Calculated properties

Within HSE06+SOC, the junction between Si1−xSnx (x = 0.0625) and Si1−xGex (x = 0.375) grown on Si(110) is found to have a conduction band offset ΔEc (positive if lower in Si0.9375Sn0.0625) of 0.151 eV, a valence band offset ΔEv (positive if lower in Si0.625Ge0.375) of -0.135 eV, a computed band gap Eg of Si0.9375Sn0.0625 of 0.778 eV and a computed band gap Eg of Si0.625Ge0.375 of 0.795 eV.
YRh2 on Si(001) was studied in r²SCAN, where its interfacial energy γ equals -0.56 J/m^2.
Within HSE06+SOC, Al0.4375Ga0.5625As/Al0.125Ga0.875As on GaAs(001) is found to have a conduction band offset ΔEc (positive if lower in Al0.4375Ga0.5625As) of -0.298 eV, a valence band offset ΔEv (positive if lower in Al0.125Ga0.875As) of -0.179 eV, a computed band gap Eg of Al0.4375Ga0.5625As of 1.916 eV and a computed band gap Eg of Al0.125Ga0.875As of 1.439 eV.
Within r²SCAN+rVV10 with HSE06 band edges, cubic ZnSe(110) on top of orthorhombic Ag2GeO3(001) is found to have a valence band offset ΔEv (positive if lower in Ag2GeO3) of -0.11 eV and a conduction band offset ΔEc (positive if lower in Ag2GeO3) of 0.99 eV.